Computed values

PdPtS2 in Pmmm, at 300 K
functional: r2SCAN meta-GGA
grain-interior phonon thermal conductivity parallel to a at 100 nm grain size: 20 W/mK
phonon thermal conductivity in the b direction inside one 100 nm grain: 26 W/mK
lattice thermal conductivity along the c axis within a single 100 nm grain: 18 W/mK

ordered inverse spinel magnesium gallate in P4₁22, calculated at 300 K
functional: r2SCAN meta-GGA
grain-interior phonon thermal conductivity parallel to a at 100 nm grain size: 9.5 W/mK
phonon thermal conductivity in the b direction inside one 100 nm grain: 9.5 W/mK
lattice thermal conductivity along the c axis within a single 100 nm grain: 10 W/mK

Ba1 F5 Rh1 in P2₁2₁2₁, calculated at 600 K
functional: r2SCAN meta-GGA
grain-interior phonon thermal conductivity parallel to a at 100 nm grain size: 0.80 W/mK
phonon thermal conductivity in the b direction inside one 100 nm grain: 0.80 W/mK
lattice thermal conductivity along the c axis within a single 100 nm grain: 0.88 W/mK

Ag1 Ni2 O6 Te1 in P1, calculated at 300 K
functional: r2SCAN+U
grain-interior phonon thermal conductivity parallel to a at 100 nm grain size: 4.0 W/mK
phonon thermal conductivity in the b direction inside one 100 nm grain: 3.6 W/mK
lattice thermal conductivity along the c axis within a single 100 nm grain: 3.7 W/mK

LiAsF6 in R-3, at 300 K
functional: r2SCAN meta-GGA
grain-interior phonon thermal conductivity parallel to a at 100 nm grain size: 1.7 W/mK
phonon thermal conductivity in the b direction inside one 100 nm grain: 1.7 W/mK
lattice thermal conductivity along the c axis within a single 100 nm grain: 1.9 W/mK

RbNdW2O8 in C2/c, at 600 K
functional: r2SCAN meta-GGA
grain-interior phonon thermal conductivity parallel to a at 100 nm grain size: 1.6 W/mK
phonon thermal conductivity in the b direction inside one 100 nm grain: 1.2 W/mK
lattice thermal conductivity along the c axis within a single 100 nm grain: 1.8 W/mK

indium niobate in Pnc2, calculated at 600 K
functional: r2SCAN meta-GGA
grain-interior phonon thermal conductivity parallel to a at 100 nm grain size: 4.0 W/mK
phonon thermal conductivity in the b direction inside one 100 nm grain: 3.6 W/mK
lattice thermal conductivity along the c axis within a single 100 nm grain: 2.7 W/mK

BaLa2Se4 in Pnma, at 300 K
functional: r2SCAN+rVV10
grain-interior phonon thermal conductivity parallel to a at 100 nm grain size: 0.91 W/mK
phonon thermal conductivity in the b direction inside one 100 nm grain: 1.7 W/mK
lattice thermal conductivity along the c axis within a single 100 nm grain: 0.94 W/mK